{"compound": "isolated (10-10)-oriented La2O3 film with 4 cation layers, taken from the hexagonal P-3m1 structure", "system": "indexing cell 3.9 × 3.9 × 6.1 Å, surface cell 2×1, H2O coverage per face: 2 per 48 Å²", "method": "r2SCAN+rVV10", "remark": "not checked against measurements; sensitive to the arrangement of H", "abs. face-to-face vacuum-level offset [eV]": 0.23}
{"compound": "isolated slab of 4 cation layers cleaved from bulk brookite TiO2 parallel to (111)", "system": "indexing cell 9.2 Å × 5.4 Å × 5.1 Å, H2O uptake of 4 per 74 Å² per side", "method": "PBEsol on r2SCAN+rVV10 geometries", "remark": "not checked against measurements; sensitive to the arrangement of H", "abs. face-to-face vacuum-level offset [eV]": 0.00}
{"compound": "Pmn21-HfO2 (polar orthorhombic) as a freestanding (100) slab 8 cation layers thick", "system": "indexing cell 3.4 Å × 5.1 Å × 3.8 Å, H2O uptake of 2 per 39 Å² per side", "method": "r2SCAN on r2SCAN+rVV10 geometries", "remark": "not checked against measurements; sensitive to the arrangement of H", "abs. face-to-face vacuum-level offset [eV]": 0.01}